Simulation summary

1. Si–N bond cleavage in Si(OH)3-NHSi(OH)3 (silicon nitride cluster model) via acid hydrolysis with aqueous H3O⁺, associative attack at 1 molar etchant, with 3 more water molecules included explicitly: ωB97M-V/C-PCM//B3LYP-D4 (remark: this method missed its lab check; ωB97M-V's Si-N barriers are far below those from measured etch rates) overall free-energy barrier ΔG‡ (25 °C, largest climb from the reactants or any earlier minimum) 31.3 kJ mol⁻¹, lg(k/s⁻¹) per bond from Eyring theory at 25 °C and c(etchant) = 1 mol/L 7.3
2. aqueous cleavage of the Si-N bond of Si(NH2)3-NH2 (a cluster model of silicon nitride) by water (helped by NH4⁺), associative attack at 1 molar etchant, with 3 more water molecules included explicitly: LC-ωPBE-D3(BJ)/SMD//B3LYP-D4 (remark: this method missed its lab check; ωB97M-V's Si-N barriers are far below those from measured etch rates) overall free-energy barrier ΔG‡ (25 °C, largest climb from the reactants or any earlier minimum) 40.7 kJ mol⁻¹, lg(k/s⁻¹) per bond from Eyring theory at 25 °C and c(etchant) = 1 mol/L 5.7
3. HF-mediated Si–O bond cleavage of Si(OH)3-OH in water, 1 further explicit water, etchant at 1 mol/L, an alternative to the lowest path found, associative path: ωB97M-V/SMD//B3LYP-D4 (remark: this method missed its lab check) overall free-energy barrier ΔG‡ (25 °C, largest climb from the reactants or any earlier minimum) 79.0 kJ mol⁻¹
4. the aqueous cleavage of the Si-Si bond of SiH2(OH)-Si(SiH3)2GeH3 (a cluster model of SiGe) by F⁻, 3 further explicit waters, etchant at 1 mol/L, associative path: PBE0-D3(BJ)/SMD//B3LYP-D4 (remark: this method missed its lab check) overall free-energy barrier ΔG‡ (25 °C, largest climb from the reactants or any earlier minimum) 41.2 kJ mol⁻¹, lg(k/s⁻¹) per bond from Eyring theory at 25 °C and c(etchant) = 1 mol/L 5.6
5. Si-Si bond oxidation by peracetic acid in water (Si cluster model SiH2(OH)-SiH(SiH3)2), extra explicit H2O: 3, etchant: 1 mol/L, path: alternative to lowest found, mechanism: multistep oxidation: PBE0-D3(BJ)/SMD//B3LYP-D4 (remark: this method missed its lab check) overall free-energy barrier ΔG‡ (25 °C, largest climb from the reactants or any earlier minimum) 72.8 kJ mol⁻¹
6. Si–Ge bond oxidation in SiH(GeH3)(SiH3)-GeH3 (SiGe model cluster) by aqueous HO2⁻, with 3 extra water molecules treated explicitly, 1 mol L⁻¹ etchant, oxidation via a multistep mechanism: LC-ωPBE-D3(BJ)/SMD//B3LYP-D4 (remark: this method missed its lab check; ωB97M-V's barriers for Ge and SiGe are far above those from measured etch rates) overall free-energy barrier ΔG‡ (25 °C, largest climb from the reactants or any earlier minimum) 77.6 kJ mol⁻¹, lg(k/s⁻¹) per bond from Eyring theory at 25 °C and c(etchant) = 1 mol/L -0.8
7. aqueous silicon–hydrogen bond oxidation in the Si(SiH3)3–H cluster model of Si with ClO⁻ as the oxidant, 3 additional explicit water molecules, 1 M etchant, single-step oxidation, alternative to the lowest pathway found: ωB97M-V/SMD//B3LYP-D4 (remark: this method missed its lab check) overall free-energy barrier ΔG‡ (25 °C, largest climb from the reactants or any earlier minimum) 103.7 kJ mol⁻¹
8. attack by H2O2, with retention of its O–O bond, that ruptures the Ge–O bond of a GeH2(SiH3)-OH cluster representing SiGe in aqueous medium, associative attack at 1 molar etchant, with 3 more water molecules included explicitly: r²SCAN-D4/SMD//B3LYP-D4 (remark: this method missed its lab check) overall free-energy barrier ΔG‡ (25 °C, largest climb from the reactants or any earlier minimum) 70.9 kJ mol⁻¹, lg(k/s⁻¹) per bond from Eyring theory at 25 °C and c(etchant) = 1 mol/L 0.4
9. HF2⁻-induced splitting of the Si–N bond of the water-solvated silicon nitride cluster SiF3-NH2, associative attack at 1 molar etchant, with 3 more water molecules included explicitly: ωB97M-V/SMD//B3LYP-D4 (remark: this method missed its lab check; another path, with a much lower barrier, may be taken instead; ωB97M-V's Si-N barriers are far below those from measured etch rates) overall free-energy barrier ΔG‡ (25 °C, largest climb from the reactants or any earlier minimum) 47.3 kJ mol⁻¹, lg(k/s⁻¹) per bond from Eyring theory at 25 °C and c(etchant) = 1 mol/L 4.5
10. the aqueous cleavage of the Si-Si bond of SiH2(OH)-SiH2OH (a cluster model of silicon) by OH⁻, 3 further explicit waters, etchant at 1 mol/L, associative path: PBE0-D3(BJ)/SMD//B3LYP-D4 (remark: this method missed its lab check) overall free-energy barrier ΔG‡ (25 °C, largest climb from the reactants or any earlier minimum) 55.8 kJ mol⁻¹, lg(k/s⁻¹) per bond from Eyring theory at 25 °C and c(etchant) = 1 mol/L 3.0
11. the aqueous cleavage of the Ge-Ge bond of Ge(GeH3)(OH)2-GeH3 (a cluster model of germanium) by HF with HCl, 3 further explicit waters, etchant at 1 mol/L, its parts already together, associative path: r²SCAN-D4/SMD//B3LYP-D4 (remark: this method missed its lab check; ωB97M-V's barriers for Ge and SiGe are far above those from measured etch rates) overall free-energy barrier ΔG‡ (25 °C, largest climb from the reactants or any earlier minimum) 134.2 kJ mol⁻¹, log10 of the per-bond transition state theory rate in s⁻¹ at 25 °C with 1 M preformed etchant complex -10.7
12. aqueous cleavage of the Si-O bond of Si(OH)2-O in the ring Si(OH)2O(Si(OH)2O) (a cluster model of strained SiO2) by acid hydrolysis with H3O⁺, associative alternative to the lowest reaction path identified, at 1 M etchant with 3 more explicit waters: ωB97M-V/SMD//B3LYP-D4 (remark: this method missed its lab check; probably too high, as the hydronium must stay beside the bond) overall free-energy barrier ΔG‡ (25 °C, largest climb from the reactants or any earlier minimum) 60.7 kJ mol⁻¹